formula & symmetry & system & functional & remark & defect formation enthalpy with the Fermi energy at midgap [eV] \\
\hline
mazorite (Ba$_3$P$_2$O$_8$) & - & O-site vacancy, 18h site at (0.15, 0.85, 0.57), under the most favorable growth conditions for the defect & r2SCAN with HSE06 band edges & further charges may be stable & 1.00 \\
DyOF & R-3m & Dy self-interstitial, defect formation energy minimized over growth conditions & r2SCAN with HSE06 band edges & - & 1.42 \\
In$_4$Sc$_2$O$_9$ & P-3c1 & In-site vacancy, 4d site at (1/3, 2/3, 0.02), at the chemical potential limit minimizing the defect formation energy & r2SCAN with HSE06 band edges & further charges may be stable & 4.58 \\
InF$_3$ & R-3c & substitutional Zr on the In site, defect formation energy minimized over growth conditions & r2SCAN with HSE06 band edges & further charges may be stable & -2.15 \\
WMg$_3$N$_4$ & Pmn2$_1$ & substitutional O on the N site, 2a site, fractional coordinates 0, 0.14, 0.6, growth limit where the defect forms most readily & r2SCAN with HSE06 band edges & - & 1.17 \\
YF$_3$ & P6$_3$/m & substitutional Ca on the Y site, defect formation energy minimized over growth conditions & r2SCAN with HSE06 band edges & further charges may be stable & -1.64 \\
ordered Hg$_{0.5}$Cd$_{0.5}$Te & P3m1 & Cd on the Hg site, defect formation energy minimized over growth conditions & r2SCAN+rVV10 with HSE06 band edges & - & 0.00 \\
CaIn2F8 & C2/m & interstitial F, in the growth that favours it most & r2SCAN with HSE06 band edges & - & 0.94 \\
Ho$_3$TbS$_6$ & P2$_1$/m & Tb self-interstitial, defect formation energy minimized over growth conditions & r2SCAN with HSE06 band edges & further charges may be stable & -0.34 \\
ordered Ga$_{0.5}$Al$_{0.5}$P & P-4m2 & P self-interstitial, defect formation energy minimized over growth conditions & r2SCAN with HSE06 band edges & further charges may be stable & 3.55 \\
AuGeAs & C2 & Ge-site vacancy, defect formation energy minimized over growth conditions & r2SCAN with HSE06 band edges & further charges may be stable & 1.96 \\
YBiO3 & R3c & interstitial H, in the growth that favours it most & r2SCAN with HSE06 band edges & further charges may be stable & 0.62 \\
t-ZrO$_2$ & - & Li in an interstitial position, defect formation energy minimized over growth conditions & r2SCAN with HSE06 band edges & further charges may be stable & -0.26 \\
Bi$_2$BaB$_4$O$_{10}$ & P2$_1$/c & B-site vacancy, 4e site at (0.2, 0.13, 0.66), most favorable growth conditions for the defect & r2SCAN with HSE06 band edges & further charges may be stable & 2.65 \\
YRbS$_2$ & R-3m & substitutional Mg on the Y site, defect formation energy minimized over growth conditions & r2SCAN+rVV10 with HSE06 band edges & - & 0.42 \\
TiSnO3 & P21/m & interstitial Sn, in the growth that favours it most & r2SCAN+rVV10 with HSE06 band edges & further charges may be stable & 3.36 \\
HgLiCsTe$_2$ & I-4m2 & substitutional Ag on the Hg site, defect formation energy minimized over growth conditions & r2SCAN+rVV10 with HSE06 band edges & further charges may be stable & -0.03 \\
InScAg$_2$O$_4$ & P-3m1 & In-site vacancy, chemical potential limit: equilibrium with host decomposition phases & r2SCAN with HSE06 band edges & further charges may be stable & 4.56 \\
TaGaSrO$_5$ & C2/c & Ga on the Sr site, defect formation energy minimized over growth conditions & r2SCAN with HSE06 band edges & - & 1.50 \\
ZnSr$_2$S$_3$ & Pnma & S self-interstitial, defect formation energy minimized over growth conditions & r2SCAN with HSE06 band edges & - & 1.17 \\
SrSi$_6$N$_8$ & Imm2 & substitutional C on the N site, Wyckoff 4d, x = 0, y = 0.32, z = 0.14, most favourable chemical potentials for this defect & r2SCAN with HSE06 band edges & - & 1.44 \\
wolframite-type NbScO$_4$ & - & substitutional Cr on the Sc site, defect formation energy minimized over growth conditions & r2SCAN with HSE06 band edges & - & 0.02 \\
Zr5Ti7O24 & Pc & interstitial O, in the growth that favours it most & r2SCAN with HSE06 band edges & - & 2.26 \\
ZnYAsO & P4/nmm & Y-site vacancy, defect formation energy minimized over growth conditions & r2SCAN with HSE06 band edges & - & 2.24 \\
CuBi$_2$KS$_4$ & Cmc2$_1$ & Bi-site vacancy, 4a site, fractional coordinates 0, 0.35, 0.21, growth limit where the defect forms most readily & r2SCAN with HSE06 band edges & further charges may be stable & 1.45 \\
scheelite WCaO$_4$ & - & substitutional Cl on the O site, defect formation energy minimized over growth conditions & r2SCAN with HSE06 band edges & further charges may be stable & 1.47 \\
HfSiO$_4$ & I4$_1$/amd & substitutional Ti on the Si site, defect formation energy minimized over growth conditions & r2SCAN with HSE06 band edges & further charges may be stable & 1.00 \\
Sn$_2$CdBeAs$_4$ & I-4 & substitutional Al on the Be site, defect formation energy minimized over growth conditions & r2SCAN+rVV10 with HSE06 band edges & further charges may be stable & 0.07 \\
Cs2Ac2ZrSe6 & C2/m & Ac vacancy, in the growth that favours it most & r2SCAN+rVV10 with HSE06 band edges & further charges may be stable & 2.15 \\
La2SiO5 & C2/c & Pm on La's site, site 8f at 0.15 0.12 0.83, in the growth that favours it most & r2SCAN with HSE06 band edges & - & 0.03 \\
Ga4AlSb5 & R3m & Si on Ga's site, site 3a at 0 0 0.6, in the growth that favours it most & r2SCAN+rVV10 with HSE06 band edges & - & 0.78 \\
Cs$_2$C$_2$O$_4$ & P2$_1$/c & H in an interstitial position, defect formation energy minimized over growth conditions & r2SCAN with HSE06 band edges & - & 2.15 \\